Simulation summary

triclinic C6H14AgN4O12 (No. 2) by r2SCAN -> theoretical E_gap 0.0 eV
monoclinic Sn4Si7C (No. 6) by HSE06 (remark: doubtful: it includes the strain energy of another functional's geometry) -> formation energy from the elements 0.4 eV/atom